Calculated properties

crystal, symmetry, system, theory, remark, result
Cs2TiGe3O9, "P6_3/m, hexagonal", -1.5% biaxial strain in the (0001) plane, DFT (PBE), -, "hole mass (harmonic mean over directions) 4.243 m_e; energy relative to the unstrained cell 2.904 meV/atom; mean in-plane stress, positive in tension -1.730 GPa"
hafnium zirconium titanium selenide (HfZr2TiSe8), "I-42m, tetragonal", -, DFT (PBE), doubtful: the gap is so narrow that the bands may be inverted, hole mass (harmonic mean over directions) 0.366 m_e
elpasolite Rb2KScF6, -, -, DFT (r2SCAN), doubtful, hole mass (harmonic mean over directions) 5.775 m_e
cubic cesium calcium tribromide, -, -, DFT (PBEsol), doubtful, hole mass (harmonic mean over directions) 1.277 m_e
SnGe3TeSe3, "Pm, monoclinic", "+2.4% biaxial strain in the (001) plane, other dimensions held", optB86b-vdW, -, hole mass (harmonic mean over directions) 0.507 m_e
magnesium calcium mercury oxide (Mg2CaHgO4), "R3m, rhombohedral", at 15 GPa, vdW-DF, -, hole mass (harmonic mean over directions) 1.509 m_e
rubidium thallium magnesium fluoride (RbTlMg2F6), "P4/mmm, tetragonal", -, DFT (PBE), doubtful, hole mass (harmonic mean over directions) 1.410 m_e
magnesium zinc selenide (MgZn6Se7), "R3m, rhombohedral", +0.8% biaxial strain in the (0001) plane, DFT (PBE), -, "hole mass (harmonic mean over directions) 0.268 m_e; energy relative to the unstrained cell 0.913 meV/atom; mean in-plane stress, positive in tension 0.875 GPa"
KBe2BO3F2, R32, -, AM05, -, hole mass (harmonic mean over directions) 2.690 m_e
LuAlO3, R32, on the lattice of ScAlO3, optB86b-vdW, -, hole mass (harmonic mean over directions) 1.665 m_e
HfWO5, Pmn21, -, DFT (r2SCAN), doubtful, hole mass (harmonic mean over directions) 1.912 m_e
lead strontium titanium oxide (PbSrTi2O6), "P4/mmm, tetragonal", on the lattice of PbCaTi2O6, DFT (r2SCAN), -, hole mass (harmonic mean over directions) 0.501 m_e
Na2InClBr2, "P3m1, trigonal", -, DFT (PBEsol), doubtful, hole mass (harmonic mean over directions) 1.792 m_e
barium bismuth tantalum oxide (Ba2BiTaO6), "Pmm2, orthorhombic", -, rVV10, -, hole mass (harmonic mean over directions) 1.122 m_e
rhombohedral barium metatitanate, -, -3% biaxial strain in the (0001) plane, DFT (PBEsol), doubtful: the result may have an error that comes from the set-up or the analysis, hole mass (harmonic mean over directions) 1.112 m_e
Tl2ClBr, "R-3m, rhombohedral", -, DFT (PBEsol), doubtful, hole mass (harmonic mean over directions) 0.374 m_e